r2SCAN molecular dynamics gives the recoil ejection of S from the surface of initially bare Mo(100), then modified (added S: 7.6 per nm²) (kick along the outward normal to the S atom, which has 5 S-Mo bonds to the surface and is outermost, 0.79 nm² cell at 0 K, one trajectory after a recoil of 5.938 eV) a restoring force on S at 9 fs of 2.65 eV/Å, a restoring force on S at 19.42 fs of 3.24 eV/Å, a restoring force on S at 32.62 fs of 2.70 eV/Å, a restoring force on S at 47.56 fs of 1.36 eV/Å, a restoring force on S at 71.45 fs of 0.59 eV/Å and a restoring force on S at 101.17 fs of 0.25 eV/Å.